PET-OMat-S (machine-learned potential) predicts that rhombohedral Pb3Cd2Se2Te3 (R3m, No. 160) has a frequency of the lowest Γ-point optical mode (negative values denote imaginary frequencies) of 11.60 1/cm.
DFT-PBEsol predicts that tetragonal intermetallic Mo2RhNi (P4/mmm, No. 123) has a frequency of the lowest Γ-point optical mode (negative values denote imaginary frequencies) of 138.6 1/cm.
PET-OMat-S+D3(BJ) (machine-learned potential) gives C20H10N2 (P-1) (at 4 GPa) a frequency of the lowest Γ-point optical mode (negative values denote imaginary frequencies) of 77.10 1/cm.
vdW-DF2 predicts that rhombohedral SrPdSb2O6 (R3, No. 146) has a frequency of the lowest Γ-point optical mode (negative values denote imaginary frequencies) of 86.65 1/cm.
EAM (force field) predicts that tetragonal intermetallic Co2Pt3Ni2 (I4mm, No. 107) has a frequency of the lowest Γ-point optical mode (negative values denote imaginary frequencies) of 59.77 1/cm.
DFT-PBEsol predicts that rhombohedral intermetallic Ti2V3Fe (R-3m, No. 166) has a frequency of the lowest Γ-point optical mode (negative values denote imaginary frequencies) of 164.0 1/cm.
DFT-PBEsol gives Cu5Co6Ga (Cmmm) a frequency of the lowest Γ-point optical mode (negative values denote imaginary frequencies) of 132.8 1/cm.
DFT-PBEsol gives trigonal niobium molybdenum aluminum carbide (NbMoAlC) (P-3m1, No. 164) a frequency of the lowest Γ-point optical mode (negative values denote imaginary frequencies) of 83.94 1/cm.
DFT-PBEsol gives monoclinic intermetallic Pt6Mn5Ru (C2/m, No. 12) (remark: not the ground state) a frequency of the lowest Γ-point optical mode (negative values denote imaginary frequencies) of 62.76 1/cm.
MACE-MPA-0 (machine-learned potential) predicts that LiGaSnSe4 (I-4) has a frequency of the lowest Γ-point optical mode (negative values denote imaginary frequencies) of 61.61 1/cm.
MACE-MPA-0 (machine-learned potential) predicts that tetragonal intermetallic NiCd8 (I4/mmm, No. 139) has a frequency of the lowest Γ-point optical mode (negative values denote imaginary frequencies) of 33.72 1/cm.
PET-OMAD-S+D3(BJ) (machine-learned potential) predicts that triclinic C10H12N2O8S2 (P-1, No. 2) has a frequency of the lowest Γ-point optical mode (negative values denote imaginary frequencies) of 46.24 1/cm.
MACE-MPA-0 (machine-learned potential) gives orthorhombic lanthanum platinum silicide (LaPt4Si) (Cmmm, No. 65) a frequency of the lowest Γ-point optical mode (negative values denote imaginary frequencies) of 26.74 1/cm.
MACE-MPA-0 (machine-learned potential) gives ZnWN2 (P63mc) a frequency of the lowest Γ-point optical mode (negative values denote imaginary frequencies) of 39.44 1/cm.
DFT-PBEsol gives tetragonal platinum lead germanide (Pt5PbGe) (P4/mmm, No. 123) a frequency of the lowest Γ-point optical mode (negative values denote imaginary frequencies) of 58.95 1/cm.
DFT-HSE06 gives orthorhombic barium zinc germanide (Ba3Zn2Ge2) (Immm, No. 71) a frequency of the lowest Γ-point optical mode (negative values denote imaginary frequencies) of 47.18 1/cm.